First-principles data

## ZrV₂N₃ (P3̄m1, no. 164)
PBE results
DOS near E_F (about ±0.2 eV): 0.688 states/eV per atom

## NbSi₄C₅ (Cm, no. 8), substitutional boron on the carbon site (next to 4 Si), 1/25 substitution
r2SCAN results
remark: doubtful: it includes the strain energy of another functional's geometry
substitutional energy: 1.03 eV